Simulation summary

[r2SCAN + SOC] K2AgBi [Cmcm], free carriers (electrons) (remark: The undoped crystal's own electrons and holes change the coefficient by 10 μV/K or more up to 10¹⁸ per cm³ at 900 K, and the second set's often at heavier doping and lower temperature too. Those values hang on the gap, and on giving electrons and holes the same relaxation time. r2SCAN usually makes a gap too narrow. HSE06 gives these bands a gap of 1.12 eV): thermoelectric power at 900 K and a carrier density of 1e+18 cm⁻³ = -532 μV/K, thermoelectric power at 900 K and a carrier density of 1e+19 cm⁻³ = -357 μV/K, thermoelectric power at 900 K and a carrier density of 1e+20 cm⁻³ = -202 μV/K, thermoelectric power at 900 K and a carrier density of 1e+21 cm⁻³ = -119 μV/K
[r²SCAN] SrEr2O4 [Pnma]: highest phonon frequency ω_max = 630 1/cm, highest LO phonon frequency at Γ = 630 1/cm, mean vibrational frequency = 283 1/cm, Debye temperature θD from the average phonon frequency = 543 K, largest phonon band gap = 32 1/cm, energy of zero-point lattice vibrations = 52.6 meV/atom
[r2SCAN and HSE06] Ba2CuWO6 [I4/mmm]: position of the strongest infrared absorption band = 584 1/cm, integrated molar absorption coefficient of the strongest IR band = 3214 km/mol, IR intensity summed over all modes = 11209 km/mol, highest infrared-active longitudinal optical mode frequency = 746 1/cm
[r²SCAN] BaPr2In2O7 [P4_2/mnm], at T = 300 K: frequency at 50% cumulative lattice thermal conductivity = 47 1/cm, frequency at 90% cumulative lattice thermal conductivity = 178 1/cm